First-principles data

Calculations on Tl2TeBr6 (Fm-3m) with r2SCAN+rVV10 yield a formation energy per atom of -0.7 eV per atom.
With rev-vdW-DF2, we obtain for BiLiOBr<sub>2</sub> (P4/nmm) a formation energy per atom of -1.3 eV per atom.
With PBE0, we obtain for K<sub>2</sub>NbO<sub>4</sub>H (Pc) a formation energy per atom of -2.1 eV per atom.
With r2SCAN meta-GGA, we obtain for Rh<sub>3</sub>ScH<sub>4</sub> (P-43m) a formation energy per atom of -0.5 eV per atom.
Calculations on AlLi<sub>3</sub>F<sub>6</sub> (R-3) with r2SCAN meta-GGA yield a formation energy per atom of -3.5 eV per atom. In the lab, AlLi3F6 (rhomb) shows a formation enthalpy of -3376.5 kJ/mol (298 K).
With r2SCAN meta-GGA, we obtain for NaSr2SbO (Cmcm) a formation energy per atom of -1.8 eV per atom.
With r2SCAN meta-GGA, we obtain for Pd2ZnSb (Fm-3m) a formation energy per atom of -0.4 eV per atom.
Calculations on Cs<sub>2</sub>Na<sub>3</sub>C<sub>2</sub>N<sub>7</sub> (Fmmm) with r2SCAN meta-GGA yield a formation energy per atom of -0.4 eV per atom.
Calculations on Hg<sub>8</sub>Sb<sub>3</sub>O<sub>4</sub>F<sub>15</sub> (P-1) with r2SCAN meta-GGA yield a formation energy per atom of -1.7 eV per atom.
With GGA-PBEsol, we obtain for W<sub>2</sub>Ba<sub>3</sub>O<sub>9</sub> (R-3c) a formation energy per atom of -2.8 eV per atom.
With r2SCAN meta-GGA, we obtain for OsHf<sub>6</sub>Sb<sub>2</sub> (P-62m) a formation energy per atom of -0.5 eV per atom.
Calculations on WNiOs2 (Cmcm) with r2SCAN meta-GGA yield a formation energy per atom of -0.1 eV per atom.
Calculations on TaVP (I4/mmm) with GGA-PBEsol yield a formation energy per atom of -0.8 eV per atom.
Calculations on TlPbSe2 (Cmmm) with r2SCAN meta-GGA yield a formation energy per atom of -0.5 eV per atom.
Calculations on SnLi (Pmma) with r2SCAN+rVV10 yield a formation energy per atom of -0.3 eV per atom. As measured, SnLi (ζ) has a formation enthalpy of -70.2 kJ/mol, or -0.364 eV/atom.
With r2SCAN meta-GGA, we obtain for Ruddlesden-Popper Ba2PbO4 (I4/mmm) a formation energy per atom of -2.2 eV per atom.
Calculations on TlTeO<sub>2</sub>F (Cm) with DFT-LDA yield a formation energy per atom of -1.4 eV per atom.
With r2SCAN+rVV10, we obtain for L10 ZnPt a formation energy per atom of -0.6 eV per atom.
With r2SCAN+U, we obtain for CoLi<sub>2</sub>O<sub>2</sub>F (R3m) (NM calculation) a formation energy per atom of -2.2 eV per atom.
With r2SCAN+rVV10, we obtain for BaNa<sub>4</sub>Te<sub>2</sub> (P2<sub>1</sub>/m) a formation energy per atom of -1.0 eV per atom.
Calculations on WPoOCl<sub>6</sub> (C2) with r2SCAN+rVV10 yield a formation energy per atom of -1.2 eV per atom.
With r2SCAN+rVV10, we obtain for ZrNiTe<sub>5</sub> (Cmcm) a formation energy per atom of -0.5 eV per atom.
Calculations on CuOsZr<sub>4</sub> (I422) with r2SCAN meta-GGA yield a formation energy per atom of -0.2 eV per atom.
Calculations on SrCa4 (P63/mmc) with r2SCAN+rVV10 yield a formation energy per atom of 0.0 eV per atom.